Computed values

compound & space group & case & method & remark & result \\
\hline
ZnBeTe2 & - & (010)-oriented slab, film thickness ca. 8 Å, Miller–Bravais indices {11-20} in the hexagonal parent, Se substitution at the outermost Te positions & mBEEF & - & calculated electronic band gap 2.84 eV \\
Ba2Ir2BSn2 & No. 12 & ruthenium on the iridium site, substitution level 1/8 & DFT-r2SCAN & - & unit-cell parameter a 12.42 Å; lattice parameter b 4.622 Å; lattice constant c 8.169 Å; ⟨dNN⟩ at the dopant site 1.936 Å; volume change per atom -0.308 % \\
Al2GaCa2 & No. 12 & (010) face, thickness t = 8.9 Å & BEEF-vdW & doubtful: it includes the strain energy of another functional's geometry & specific surface energy 0.89 J/m² \\
Pd2Ta & No. 71 & magnesium on the palladium site, substitution level 1/18 & DFT-r2SCAN & - & unit-cell parameter a 2.851 Å; lattice parameter b 3.893 Å; lattice constant c 8.449 Å; ⟨d⟩ from the doped site to its 12 NNs 2.823 Å; volume change per atom 0.606 % \\
CuSr2AsO & No. 11 & - & DFT-PBEsol & doubtful & εs 19.8 \\
AlScN2 & No. 26 & neutral nitrogen vacancy (4-fold site), simulation box of 32 atoms & DFT-PBEsol & doubtful: the moment doesn't fit the electron count, so bands are partly filled on this k-mesh & net spin magnetization integrated over the cell 0.778 μ_B; maximum spin magnetic moment on a single atom 0.081 μ_B \\
KRbSb2S4 & No. 5 & - & TASK & doubtful & CBM effective mass 0.98 mₑ \\
calcium squarate & No. 141 & (110) face, thickness t = 4.9 Å & DFT-HSE06 & - & ionization potential 7.84 eV \\
Ag4RhSc5 & No. 123 & (101) face, thickness t = 13.0 Å & DFT-r2SCAN & - & workfunction 3.40 eV \\
RbBS2 & No. 167 & - & MS1 & - & calculated electronic band gap 3.31 eV \\
Al7Ti6 & No. 166 & zinc on the aluminum site (6-fold site), substitution level 1/28 & DFT-r2SCAN & - & substitution energy 0.10 eV \\
InCu4Ca & No. 216 & neutral copper vacancy, 24-atom supercell, elemental reference states & DFT-r2SCAN & - & energy of formation 1.03 eV \\
HgCs2F6 & No. 225 & neutral fluorine vacancy, 36-atom supercell, elemental reference states & DFT-r2SCAN & - & energy of formation 0.58 eV \\
ZnPdLa2 & No. 11 & gallium on the zinc site, substitution level 1/8 & DFT-HSE06 & - & DOS near EF (about ±0.4 eV) 0.724 states/eV per atom \\
Mo2CSi & P-6m2 & - & r²SCAN+SOC & - & DOS near EF (about ±0.2 eV) 0.371 states/eV per atom; ⟨vF⟩ 4.308 10⁵ m/s \\
tetragonal NbSrO3 & - & (100) face, thickness t = 11.3 Å & N12 & - & DOS near EF (about ±0.2 eV) 0.368 states/eV per atom \\